First-principles data

Within EAM (force field), PtNi5Al2 in R-3m (at 4 GPa) is found to have a volume of 12.1 Å³ per atom.